According to r2SCAN+D3(BJ), Cu2CdGeSSe3 (Cm) has a volume of 21.8 Å³/atom.